Task: estimate the r2SCAN result for BaEuF₄ in I4₁/amd (remark: the magnetic order is undecided).
Answer: total magnetic moment per atom 1.17 μB per atom

Q: What does an independent-particle absorption spectrum (r²SCAN, shifted to HSE06's gap) give for LiBO₂ in R3̄m (gap: HSE06, wavelength: 589, thickness: 500)?
A: The computed absorption onset relative to the band gap is 1.04 eV, the real part of the complex refractive index at 589 nm is 1.59 and the Δn(589 nm) is 0.270.

Q: What does r2SCAN give for Cs₂Hg₃Sb in Fmmm?
A: The mass density is 6.72 g cm⁻³, the energy relative to the most stable decomposition products is 32 meV atom⁻¹, the cohesive energy Ec is 1.25 eV/atom and the electronic DOS g(EF) is 0.217 per eV per atom.

Q: What does r²SCAN+rVV10 give for CuTa₄Se₈ in F4̄3m?
A: The largest atomic magnetic moment is 0.15 μ_B, the μ_0M_s is 0.04 T, the unsigned degree of spin polarisation at EF is 73 % and the energy of the lowest non-ferromagnetic order relative to the ferromagnetic state is 6 meV per magnetic atom.